DFT results

Q: What does DFT (PBEsol) give for YRuSi2 [P21/m]?
A: The average energy of a set of vacancies is 2.25 eV.

Task: estimate the DFT (r2SCAN) result for FeCo4Al [P3m1].
Answer: average energy of a set of vacancies 1.46 eV

Q: What does DFT (r2SCAN) give for Ti3Co4Ga [R-3m]?
A: The average energy of a set of vacancies is 1.55 eV.

Task: estimate the DFT (r2SCAN) result for HfZnAl [Cmmm].
Answer: average energy of a set of vacancies 2.00 eV

Q: What does DFT (r2SCAN) give for ErV2Al20 [Fd-3m]?
A: The average energy of a set of vacancies is 0.56 eV.

Q: What does DFT (r2SCAN) give for MnNiSi2 [P21]?
A: The average energy of a set of vacancies is 1.13 eV.

Q: What does DFT (r2SCAN) give for TiCuSi [Pnma]?
A: The average energy of a set of vacancies is 1.87 eV.

Task: estimate the DFT (r2SCAN) result for LuIr7 [Fm-3m].
Answer: average energy of a set of vacancies 1.75 eV